Q: What does rev-vdW-DF2 give for Cl2 adsorbed on θ-TaN(0001), with a full layer of NH in the places of the next N (coverage 1.12 per nm², intact) (remark: not checked against measurements; an idealized termination; at best metastable, as a reacted form is lower in r2SCAN+rVV10)?
A: The adsorption energy E_ads (negative = exothermic) is -0.59 eV.

Task: estimate the RPBE-D3//r2SCAN+rVV10 result for WCl₅ adsorption on the bare alpha-quartz SiO₂(0001) slab capped by siloxane bridges (molecular adsorption, coverage 0.70 nm⁻²) (remark: not checked against measurements).
Answer: adsorption energy E_ads (negative = exothermic) -0.49 eV

Q: What does r2SCAN+rVV10 give for SiMe3Cl adsorbed on GaN(10-10), with one NH2 on each top Ga and one H on each top N (molecular adsorption, coverage 1.01 nm⁻²) (remark: not checked against measurements)?
A: The adsorption energy E_ads (negative = exothermic) is -0.45 eV.

Q: What does RPBE//rev-vdW-DF2 give for Al(N(CH3)2)2(MeCp) adsorbed on Al-terminated D023-ZrAl3(110) (remark: the same calculation in rev-vdW-DF2 missed its lab check)?
A: The E_ads (negative if bound) is -1.01 eV and the formation energy relative to Al(s), CH₄(g), NH₃(g) and H₂(g) is 10.63 eV.